Simulation summary

With r2SCAN, we obtain for Ba2GeMg6Si2 [Amm2] a volume per atom of 26.0 Å^3/atom.
Calculations on ThOI2 [R3m] with rev-vdW-DF2 yield a volume per atom of 28.7 Å^3/atom.
Calculations on Au8Ni [I4/mmm] ([100] axis strained uniaxially by -2%) with r2SCAN yield a volume per atom of 16.8 Å^3/atom.
With PBEsol, we obtain for MnNi2Zr2 [Immm] a volume per atom of 15.4 Å^3/atom.
Calculations on FeHf2Zn [P4/mmm] with PET-OMat-S (machine-learned potential) yield a volume per atom of 16.9 Å^3/atom.
With PBEsol, we obtain for NbIr3Al2 [P4/mmm] a volume per atom of 14.1 Å^3/atom.
Calculations on LiO6Sn2Ti [I4/m] with PBEsol yield a volume per atom of 11.1 Å^3/atom.
With PET-MAD-S 1.6 (machine-learned potential), we obtain for AsIn5Sb4 [R-3m] (external pressure of 4 GPa) a volume per atom of 25.3 Å^3/atom.
Calculations on Ir5Ni3 [Cmmm] with r2SCAN yield a volume per atom of 13.0 Å^3/atom.
Calculations on Ag7Pt3 [Amm2] with MACE-MPA-0 (machine-learned potential) yield a volume per atom of 17.1 Å^3/atom.
Calculations on TaCu [Pm-3m] with PET-MAD-S 1.6 (machine-learned potential) yield a volume per atom of 14.9 Å^3/atom.
With LDA, we obtain for CrN3VZr [P3m1] (-0.75% isotropic strain within the (0001) plane) a volume per atom of 9.2 Å^3/atom.